Computed values

Ga7AlAs8 (F-43m), W on Ga's site, an ordered alloy, on the 4a site with 4 As neighbours at a mean 2.46 Å / G0W0 from r2SCAN + r2SCAN relaxation energies (remark: spin-orbit coupling matters here, and is left out; less sure for a partly filled d or f shell; not converged with the cell's size; not checked against measurements) / E(0/-) - E$_{VBM}$: 1.42 eV
RuAl (Pm-3m), free-standing 1.12 nm thick (111) film, 13 atomic layers, both faces Al-terminated, with 6.5 O atoms/nm² adsorbed in an ordered layer on the top face, 300 K, current along [1-21] / PBEsol on rescaled r2SCAN geometries (remark: not checked against measurements) / conductance per unit width in the ballistic limit: 7.98 G₀/nm / G$_{ballistic}$/A: 0.554 ×10¹⁵ S/m² / Sharvin conductance per unit area relative to the bulk value: 0.403 / conductivity relative to bulk at the same constant relaxation time: 0.147 / ballistic conductance ratio G/G$_{clean}$ (same crystallographic direction): 0.782